{"compound": "WAl5", "space_group": "P6322, hexagonal", "system": "300 K", "method": "r2SCAN", "remark": "metallic, and in good metals electrons carry most of the heat; the lattice part leaves out scattering by electrons, so may be too high", "electronic contribution to the thermal conductivity at 300 K (Wiedemann–Franz law) [W/(m·K)]": 68, "lattice component of thermal conductivity (κl) [W/(m·K)]": 9.8, "κL (isotopically pure) [W/(m·K)]": 9.8, "lattice thermal conductivity at a crystallite size of 100 nm [W/(m·K)]": 6.3, "lattice thermal diffusivity αL [mm²/s]": 4.1, "isochoric heat capacity per unit volume [MJ/(m³ K)]": 2.39, "heat-capacity-weighted anharmonic linewidth-to-frequency ratio in percent": 0.90}
{"compound": "BaSrTiO4", "space_group": "I4mm, tetragonal", "method": "r2SCAN", "average self-force constant of Ba [N/m]": 137, "average self-force constant of Sr [N/m]": 99, "average self-force constant of Ti [N/m]": 303, "average self-force constant of O [N/m]": 147}